DFT results

## orthorhombic MoTi3CN3 (Amm2)
DFT-PBEsol results
ΔEf: -1.35 eV/atom

## zinc-blende tantalum(III) nitride
optB86b-vdW results
ΔEf: -0.82 eV/atom
experiment: TaN (hexagonal): formation enthalpy -251 kJ/mol (298 K)

## rhombohedral SnMg2SiO6 (R3)
DFT-PBE results
ΔEf: -2.37 eV/atom

## orthorhombic CoIrRhTa (Pmmm)
DFT (r2SCAN) results
remark: doubtful: it includes the strain energy of another functional's geometry
ΔEf: -0.48 eV/atom

## Cd2Zn3Te5 (R3m)
DFT (LDA) results
ΔEf: -0.38 eV/atom

## monoclinic C2Ge5Si5 (Pm)
DFT-PBE results
remark: doubtful: it includes the strain energy of another functional's geometry
ΔEf: 0.39 eV/atom

## NaScNi4Si2 (P-6m2)
PET-OMat-S (machine-learned potential) results
ΔEf: -0.43 eV/atom

## AuAlO2 (P4/mmm)
DFT (LDA) results
ΔEf: -1.29 eV/atom

## tetragonal ZnSn2HgO4 (P4mm)
DFT (LDA) results
remark: doubtful: it includes the strain energy of another functional's geometry
ΔEf: -0.95 eV/atom

## orthorhombic In3P2Sb (C222)
DFT-PBEsol results
ΔEf: -0.12 eV/atom

## tetragonal GeSiS4 (I-4)
DFT-PBE results
ΔEf: -0.48 eV/atom

## monoclinic AlMnLa2O6 (C2/m)
DFT-PBEsol results
ΔEf: -3.05 eV/atom

## tetragonal antimony oxysulfide (P4/nmm)
PBE+D4 results
ΔEf: -0.63 eV/atom

## CuPt-ordered Ga2AsSb (R3m)
DFT-PBEsol results
ΔEf: -0.18 eV/atom

## monoclinic Al8Cu4AgIr3 (Cm)
PET-OMAD-S (machine-learned potential) results
ΔEf: -0.35 eV/atom

## Ga2NCl (P3m1)
DFT-PBE results
remark: doubtful: it includes the strain energy of another functional's geometry
ΔEf: -0.32 eV/atom

## orthorhombic Zn2Mg5O7 (Immm)
DFT-PBEsol results
ΔEf: -2.42 eV/atom

## tetragonal ZrPb2SiO6 (P4mm)
MACE-MPA-0 (machine-learned potential) results
ΔEf: -2.25 eV/atom

## tetragonal W4BTe (I-4m2)
DFT-PBEsol results
remark: doubtful: it includes the strain energy of another functional's geometry
ΔEf: 1.24 eV/atom

## Pb2Ir2O5 (P4/mmm)
DFT-PBE results
remark: doubtful: it includes the strain energy of another functional's geometry
ΔEf: -0.56 eV/atom

## rhombohedral Al5Ga2As5Sb2 (R3m)
DFT (LDA) results
ΔEf: -0.36 eV/atom

## tetragonal MnNd2O4 (I4/mmm)
DFT (r2SCAN) results
remark: doubtful: it includes the strain energy of another functional's geometry
ΔEf: -2.97 eV/atom

## In5GaNAs5 (P3m1)
DFT (r2SCAN) results
ΔEf: -0.15 eV/atom

## monoclinic Ni3PtGe4 (Pm)
PET-OMat-S (machine-learned potential) results
ΔEf: -0.33 eV/atom

## tetragonal Hf2PbBaO6 (P4/mmm)
DFT (LDA) results
ΔEf: -3.34 eV/atom

## Fe5Pt2Ni3 (P4/mmm)
PET-OMat-S (machine-learned potential) results
ΔEf: -0.10 eV/atom

## WMo3O8 (R-3)
DFT-PBEsol results
ΔEf: -1.75 eV/atom

## monoclinic Ge2Si5C (Pm)
DFT-PBE results
ΔEf: 0.28 eV/atom

## GaAlNAs (R3m)
r2SCAN+rVV10 results
ΔEf: -0.16 eV/atom

## rhombohedral trinickel carbide
DFT-PBE results
ΔEf: 0.03 eV/atom
experiment: Ni3C (hexagonal, R-3c): formation enthalpy 36 kJ/mol (298 K)

## CaSrTi2O6 (P4/mmm)
DFT (LDA) results
remark: doubtful: it includes the strain energy of another functional's geometry
ΔEf: -3.53 eV/atom

## monoclinic PbMgGe2N4 (Cm)
SevenNet-0 (machine-learned potential) results
ΔEf: -0.07 eV/atom